Task: estimate the PBE result for Co1 Cu1 Ni1(010) surface [Imm2] (3.6 Å film).
Answer: mean nearest-neighbour distance 2.418 angstrom, slab thickness between the outermost nuclei 2.117 angstrom and closest atom–atom distance 2.380 angstrom